Computed values

formula  symmetry  functional  remark  volume [Å³/atom]
Nb5SeO  Cmmm  HSE06+D3(BJ)  doubtful: it relaxed to a cell whose proportions differ from the given one's by over 8%  15.9